First-principles data

| Compound | System | Method | Substitution energy [eV] |
|---|---|---|---|
| rhombohedral barium bismuthate | Hf dopant on a Ba site, 1 in every 8 substituted | PET-OMat-S (machine-learned potential) | -2.3 |
| D022 titanium trialuminide | Cu dopant on an Al site (site 1 of 2), 1 in every 27 substituted | GGA-PBEsol | 1.1 |